DFT results

Within r²SCAN+rVV10, the reaction [C4H11O3Si]H* + HfCp(NMe2)3 → [C4H11O3Si]Hf(C5H5)(NMe2)2* + HNMe2 (HfCp(NMe2)3 = (cyclopentadienyl)tris(dimethylamido)hafnium) at a full inhibitor layer of butyltrihydroxysilane (bound by Si(nBu)(OH)3 → SiC4H11O3* + ½ H2; 5.4 per nm²) on clean W(110) (1.48 nm² surface unit cell) (remark: not checked against measurements; from a constrained structure, not a true saddle) is found to have a transition-state level, with the zero of energy at the separated reactants of 4.73 eV and an activation barrier relative to the adsorbed state of 5.28 eV.
Within rev-vdW-DF2//r²SCAN+rVV10, the reaction O-H* + HfCpCl3 → O-HfCl3* + CpH (HfCpCl3 = trichloro(cyclopentadienyl)hafnium) at a full inhibitor layer of acetylacetone (enol) (bound by Hacac + OH* → C5H7O2* + H2O; 3.3 per nm²), less one molecule per cell, on amorphous HfO2 surface with an OH density of 6.7 nm⁻² (1.19 nm² surface unit cell) (remark: not checked against measurements; one patch of a glass that a learned potential made) is found to have a transition-state level, with the zero of energy at the separated reactants of 1.13 eV, an activation barrier relative to the adsorbed state of 1.57 eV, an inhibitor-induced shift in transition-state energy (inhibited minus uninhibited surface, each at its best site) of 2.04 eV, a reaction energy to the adsorbed products, relative to the separated reactants of 0.43 eV and an energy of the separated products relative to the separated reactants of -1.28 eV.
The reaction TiI4 → TiI3* + I* at a full inhibitor layer of butanethiol (bound by BuSH → C4H9S* + ½ H2; 5.6 per nm²), less one molecule per cell, on bare TiN(100) surface (1.78 nm² surface unit cell) was studied in r²SCAN+rVV10 (remark: not checked against measurements; the inhibitors move aside, over an unknown barrier; the reference layer relaxed to a lower form), where its transition-state level, with the zero of energy at the separated reactants equals 0.45 eV, its activation barrier relative to the adsorbed state equals 1.05 eV, its inhibitor-induced shift in transition-state energy (inhibited minus uninhibited surface, each at its best site) equals 4.19 eV and its reaction energy to the adsorbed products, relative to the separated reactants equals -0.02 eV.
Within rev-vdW-DF2//r²SCAN+rVV10, the reaction Hf(NMe2)4 → C8H23HfN4* + H* (by C-H scission; Hf(NMe2)4 = tetrakis(dimethylamido)hafnium) at a full inhibitor layer of pentanenitrile (bound by BuCN → C5H8N* + ½ H2; 2.5 per nm²), less one molecule per cell, on clean Ru(0001) (1.57 nm² surface unit cell) (remark: not checked against measurements; a higher saddle may lie on the way; an unconfirmed saddle) is found to have a transition-state level, with the zero of energy at the separated reactants of -1.34 eV, an activation barrier relative to the adsorbed state of 0.26 eV and an inhibitor-induced shift in transition-state energy (inhibited minus uninhibited surface, each at its best site) of 1.50 eV.